First-principles data

Calculations on a freestanding (111)-oriented Hf0.5Zr0.5O2 thin film 8 cation layers thick, cut from the ferroelectric orthorhombic Pca2_1 phase (polar axis c, Hf and Zr in alternate planes, with 4 × (O replaced by 2 F) on each face per 45 Å² cell) with r²SCAN+rVV10 (remark: not checked against measurements) yield a distance between cation planes 7 and 8, counting from the positively polarised side of 3.076 Å.